Computed values

Crystal, Space group, Case, Functional, Remark, Result, lab value
In2Ga4As3Sb3, P31m, "Cd substitutional on In, 1 in 6", r²SCAN, -, calculated energy separation between the highest filled and lowest empty states 0.000 eV, -
SnSi7C2Ge6, Imm2, "neutral Cu interstitial, 32-atom cell", r²SCAN, -, maximum host-atom displacement 1.448 Å, -
δ-Sb2Te, -, "Ca substitutional on Sb (site 1 of 3), 1 in 24", r2SCAN+D3(BJ), -, DOS near E_F (about ±0.4 eV) 0.200 states/eV per atom, -
Y4Ag4SeS3Te4, Cm, -, r²SCAN, -, orientationally averaged effective hole mass (harmonic average) 0.571 m_0; enthalpy of mixing ΔH_mix from the R-3m end members YAgSeTe and YAgSTe 3.491 meV/atom, -
Zr3GeN, Cmcm, "Hf substitutional on Zr (14-fold site), 1 in 18", HSE06, -, ΔE_sub 0.16 eV, -
Ca2YAgSe4, P2/m, -, MS-PBEl, -, conduction-band effective mass 0.48 m_0, -
ordered LaTe0.75S0.25, R-3m, -, r²SCAN, -, DOS near E_F (about ±0.4 eV) 0.616 states/eV per atom, -
PdGaO2, R-3m, "(11-20) face, 7.3 Å film", r²SCAN, -, surface energy σ 1.41 J/m^2, -
CdIn4Sb4Se, Cm, "neutral Sb vacancy defect (site 1 of 4), 30-atom cell, from the pure elements", BEEF-vdW, doubtful: it includes the strain energy of another functional's geometry, ΔE_f 1.09 eV, -
TlCdSbBr6, P312, -, HSE06, -, calculated energy band gap 3.31 eV, -
SnO2, Fd-3m, "(001) surface, 11.2 Å film", LAK, -, calculated energy band gap 1.65 eV, SnO2 (P42/mnm): band gap = 3.5 eV (n-type electrode)
In3Au3PdSn2, P3m1, "As substitutional on Sn (10-fold site), 1 in 8", HSE12s, -, DOS near E_F (about ±0.4 eV) 0.318 states/eV per atom, -
α-UO3, P-3m1, "(10-10) face, 19.5 Å film", rVV10+U, -, electron affinity 5.80 eV, -
MgY2HfO6, R3, "P substitutional on O (site 1 of 2), 1 in 24", HSE06, -, ΔE_sub 7.82 eV, -
HfCo2, Fd-3m, "neutral Co-on-Hf antisite, 24-atom cell, Hf-rich", SCAN, doubtful: it includes the strain energy of another functional's geometry, ΔE_f -1.18 eV, -
Sb6S4Se2Te3, Cm, "sheet, 1 layer", r2SCAN+rVV10, doubtful, electron affinity 4.36 eV, -